Simulation summary

zinc-blende GaP, vacancy-H pair (V_P–Hᵢ), charge -1, spin 1/2, about Cs symmetry, nucleus: P with 4 Ga at 2.35 to 2.40 Å, 2.4 Å from the atom with the most spin | HSE (remark: the isotropic part lacks core polarization) | eigenvalue of A(³¹P) closest to zero: 178 MHz | intermediate-magnitude principal value of the ³¹P hyperfine tensor: 182 MHz | ³¹P HFC Azz (principal value of largest magnitude): 239 MHz
4H-SiC (P6₃mc, hexagonal), Be-P pair (Be_Si–P_Si), 4H polytype, charge 0, spin 1/2, on the hexagonal site of Si and the quasi-cubic site of Si, about C1 symmetry, nucleus: P with 4 C at 1.78 to 1.84 Å, part of the defect, 4.51 Å from the atom with the most spin | HSE (remark: the isotropic part lacks core polarization) | eigenvalue of A(³¹P) closest to zero: -0.72 MHz | intermediate-magnitude principal value of the ³¹P hyperfine tensor: -1.16 MHz | ³¹P HFC Azz (principal value of largest magnitude): 2.23 MHz